At the r²SCAN level, the 24 Zn atoms in low-density amorphous InGaZnO4 (4.75 g/cm³) (pristine structure from quench run 3) (remark: such values missed their lab check; a learned potential made the glass) shows an overall mean magnitude of the ⁶⁷Zn NMR quadrupolar coupling C_Q of 25.4 MHz and a site-averaged magnitude of the ⁶⁷Zn NMR quadrupolar coupling C_Q (22 sites with 4 O in the first coordination shell) of 25.0 MHz.
According to HSE06 on r2SCAN geometries, the 36 Zn atoms in amorphous In-Zn oxide (In:Zn = 1:1) (defect-free, quenched sample 4) (remark: such values missed their lab check; a learned potential made the glass) has an overall mean magnitude of the ⁶⁷Zn NMR quadrupolar coupling C_Q of 22.1 MHz, a site-averaged magnitude of the ⁶⁷Zn NMR quadrupolar coupling C_Q (32 sites with 4 O in the first coordination shell) of 22.3 MHz and a site-averaged magnitude of the ⁶⁷Zn NMR quadrupolar coupling C_Q (4 sites with 5 O in the first coordination shell) of 20.7 MHz.